Q: What does PBEsol, for the best-conducting or the mean polarisation give for Al<sub>3</sub>AuLi<sub>2</sub> (space group P3m1) (wavelength: 300, thickness: 10)?
A: The first plasmon energy E<sub>p</sub> (best-conducting or mean polarisation) is 13.81 eV.

Q: What does PBEsol, harmonic give for Ir<sub>2</sub>SrGe<sub>2</sub> (space group I4/mmm) (element: Ge)?
A: The minimum PBEsol ω<sub>opt</sub> at Γ (< 0 if imaginary) is 118 cm⁻¹, the PBEsol maximum zone-center phonon frequency without the nonanalytic term is 252 cm⁻¹, the PBEsol frequency of the softest cell-doubling mode (negative values denote imaginary modes) is 59 cm⁻¹, the largest imaginary phonon frequency from PBEsol (shown as negative, 0 if none) is 0 cm⁻¹, the upper edge of the PBEsol phonon spectrum is 253 cm⁻¹ and the mean vibrational frequency calculated with the PBEsol functional is 157 cm⁻¹.

Task: estimate the DD-r2SCANH with spin-orbit coupling result for Ta<sub>2</sub>NaRbO<sub>6</sub> (space group R3m).
Answer: calculated bandgap 4.42 eV

In experiments on Ga2Mg (phase not stated), the formation enthalpy is -27.72 kJ/mol (derived from measured fusion and liquid mixing enthalpies, fusion and mixing calorimetry).
Task: estimate the DFT-r2SCAN result for Ga<sub>2</sub>Mg (space group Pnma).
Answer: formation energy per atom -0.06 eV per atom

Q: What does r2SCAN+rVV10 give for BiHgI5 (space group P4/n)?
A: The calculated E<sub>g</sub> (direct) is 1.54 eV.

Q: What does r2SCAN, of the electrons alone, at long wavelengths give for Na5LuW4O16 (space group I41/a)?
A: The refractive index is 1.748 and the optical birefringence is 0.017.

Q: What does DFT-HSE06 give for 2H-NbLiSe<sub>2</sub> (space group P6<sub>3</sub>/mmc)?
A: The magnetization M is 0.00 Bohr magnetons per atom.

Q: What does r2SCAN+rVV10 give for Zr<sub>2</sub>NCl<sub>2</sub> (space group P-3m1)?
A: The magnetization M is 0.00 Bohr magnetons per atom.

Task: estimate the r2SCAN+rVV10 result for PbTlSeCl (space group P4/nmm).
Answer: magnetization M 0.00 Bohr magnetons per atom

Q: What does DFT-r2SCAN give for GaCaLiN<sub>2</sub> (space group P2<sub>1</sub>/c)?
A: The magnetization M is 0.00 Bohr magnetons per atom.

Task: estimate the DFT-PBEsol result for Pt<sub>2</sub>CaB<sub>2</sub> (space group C2/m) (wavelength: 633, thickness: 10).
Answer: color coordinate b* -12, chroma in the L*a*b* color space 12, planar-surface α<sub>s</sub> 62 %, light transmittance τ<sub>v</sub> of a layer of thickness 10 nm under daylight illumination 69 %, spectral bandwidth of optical hyperbolicity 0.57 eV and polarised reflectance contrast ΔR at 633 nm 8 points

Q: What does r2SCAN+rVV10 give for Tl<sub>4</sub>SeCl<sub>2</sub> (space group I-42d)?
A: The magnetization M is 0.00 Bohr magnetons per atom.

Q: What does DFT-r2SCAN give for Ga<sub>9</sub>Co<sub>2</sub>Ca (space group P6/mmm)?
A: The formation energy per atom is -0.28 eV per atom.

Q: What does DFT-r2SCAN give for MoH<sub>2</sub> (space group Fm-3m)?
A: The ω<sub>log</sub> (r2SCAN) is 17.9 meV, the clean-limit London penetration depth (r2SCAN) is 38 nm, the clean-limit coherence length (r2SCAN) is 34 nm, the relative spread of the superconducting gap Δ<sub>k</sub> across the Fermi surface in r2SCAN is 41 % and the r2SCAN product λ⟨ω²⟩ of EPC constant and mean square phonon frequency is 1483 meV².

Q: What does r2SCAN+rVV10 give for Zn<sub>2</sub>Se<sub>3</sub>O<sub>7</sub> (space group P1)?
A: The calculated density is 4.33 g/cm3 and the cohesion energy is 3.67 eV per atom.

Task: estimate the DFT-HSE06 result for CdO<sub>2</sub>H<sub>2</sub> (space group P-3m1).
Answer: calculated E<sub>g</sub> (direct) 3.83 eV

Q: What does DFT-r2SCAN give for ZrRuSi3 (space group I4mm)?
A: The G-modulus is 48 GPa and the Young modulus is 130 GPa.

Task: estimate the r2SCAN+rVV10 result for In<sub>2</sub>Se<sub>3</sub> (space group Cc).
Answer: hole effective mass in the heaviest direction 4.39 m_e, splitting between the top two valence bands at the VBM 0.20 eV, minimum CB to CB+1 separation ΔE<sub>min</sub> around the CBM 0.87 eV, minimum splitting between the top two valence bands near the VBM 0.13 eV, splitting between the spin-up and spin-down conduction band minima 0.00 eV and magnitude of the exchange splitting of the valence band edge 0.00 eV

Task: estimate the r2SCAN, averaged at 300 K result for BiYAg<sub>2</sub>S<sub>4</sub> (space group R-3m).
Answer: mean hole effective mass m<sub>h</sub>* 0.676 m_e

Task: estimate the DFT-r2SCAN result for LiCa<sub>2</sub>C<sub>3</sub>H (space group P4/mbm).
Answer: calculated density 2.38 g/cm3, energy relative to competing phases -44 meV/atom and cohesion energy 4.80 eV per atom

Q: What does r2SCAN+rVV10 give for MoSc<sub>2</sub>O<sub>6</sub> (space group P312)?
A: The calculated bandgap is 2.55 eV.

Q: What does DFT-HSE06 give for ScLuNa<sub>2</sub>O<sub>4</sub> (space group P2/m)?
A: The magnetization M is 0.00 Bohr magnetons per atom.

Q: What does r2SCAN+rVV10 give for AuCsSe<sub>2</sub> (space group P4/mbm)?
A: The calculated bandgap is 1.04 eV.

Q: What does r2SCAN+rVV10 give for Bi<sub>2</sub>OTe<sub>2</sub> (space group R-3m)?
A: The formation energy per atom is -0.43 eV per atom.

Q: What does r2SCAN+rVV10 give for RbCuS (space group Cmcm)?
A: The formation energy per atom is -0.82 eV per atom.

Q: What does r2SCAN+rVV10 give for K<sub>2</sub>CsP<sub>11</sub> (space group C2)?
A: The formation energy per atom is -0.36 eV per atom.

Task: estimate the DFT-PBEsol result for UAl<sub>2</sub>O<sub>6</sub> (space group P-31m) (temperature: 300).
Answer: largest eigenvalue of the κ<sub>l</sub> tensor at 300 K (Peierls–Boltzmann equation, DFT-PBEsol) 20.96 W m⁻¹ K⁻¹, smallest eigenvalue of κ<sub>lat</sub> (PBEsol, phonon BTE, T = 300 K) 20.74 W m⁻¹ K⁻¹, max/min anisotropy ratio of κ<sub>lat</sub> at 300 K from Boltzmann transport calculations using the PBEsol functional 1.01, directionally averaged isotopically pure lattice thermal conductivity κ<sub>lat</sub> at 300 K from the Boltzmann transport equation with the PBEsol functional 20.84 W m⁻¹ K⁻¹, average fractional linewidth Γ/ω at T = 300 K from the phonon BTE with PBEsol force constants 1.0 % and κ<sub>C</sub>/(κ<sub>P</sub> + κ<sub>C</sub>) at T = 300 K (PBEsol phonon BTE) 2 %

Q: What does DFT-r2SCAN give for Au<sub>2</sub>Sr<sub>2</sub>GeSi (space group P-6m2)?
A: The calculated density is 7.43 g/cm3, the cohesion energy is 3.88 eV per atom and the DOS at the Fermi level is 0.498 per eV per atom.

Q: What does DD-r2SCANH with spin-orbit coupling give for Cs<sub>3</sub>OI (space group P6<sub>3</sub>/mmc)?
A: The calculated bandgap is 4.21 eV.

Q: What does DFT-PBEsol give for AlB<sub>2</sub> (space group P6/mmm)?
A: The resistivity ρ at 300 K is 3.6 μΩ-cm.

Q: What does r2SCAN, of the electrons alone give for LuTlS<sub>2</sub> (space group R-3m)?
A: The refractive index is 2.593.

Task: estimate the HSE06+D3 result for ZrCl4 (space group P2/c).
Answer: calculated bandgap 4.85 eV